First-principles data

We ran r2SCAN on orthorhombic GaAl2 [No. 62] and found that its states at the Fermi level is 0.40 per eV per atom. We ran r2SCAN+rVV10 on orthorhombic SrAlAs [No. 62] and found that its states at the Fermi level is 0.072 per eV per atom. We ran r2SCAN on monoclinic Li2Cu2PuSe4 [No. 12] and found that its states at the Fermi level is 0.31 per eV per atom. We ran r2SCAN on tetragonal Ir5Zn2GaB2 [No. 127] and found that its states at the Fermi level is 0.22 per eV per atom. When tetragonal Ta2Nb5Ga [No. 139] is calculated with r2SCAN, the states at the Fermi level is 1.18 per eV per atom. We ran r2SCAN on monoclinic Ag2Zn2Ga3 [No. 12] and found that its states at the Fermi level is 0.26 per eV per atom. We ran r2SCAN on tetragonal Y2Ni4ZnSn3 [No. 115] and found that its states at the Fermi level is 0.63 per eV per atom. When hexagonal Sc2CoAl3 [No. 194] is calculated with r2SCAN, the states at the Fermi level is 0.23 per eV per atom. We ran r2SCAN on tetragonal TiNiPdPt [No. 119] and found that its states at the Fermi level is 0.56 per eV per atom. We ran r2SCAN on tetragonal CaZrPd2 [No. 123] and found that its states at the Fermi level is 0.63 per eV per atom. We ran r2SCAN on orthorhombic Mg5Pt2Bi2 [No. 64] and found that its states at the Fermi level is 0.27 per eV per atom. We ran r2SCAN on ZrAg3 [Pmmn] and found that its states at the Fermi level is 0.65 per eV per atom. When tetragonal SrMgPt2Ga [No. 119] is calculated with r2SCAN, the states at the Fermi level is 0.40 per eV per atom. We ran r2SCAN on cubic LuB12 [No. 225] and found that its states at the Fermi level is 0.072 per eV per atom. We ran r2SCAN on tetragonal SrAuIn3 [No. 107] and found that its states at the Fermi level is 0.37 per eV per atom. We ran r2SCAN on cubic SrLaNi4 [No. 216] and found that its states at the Fermi level is 0.87 per eV per atom.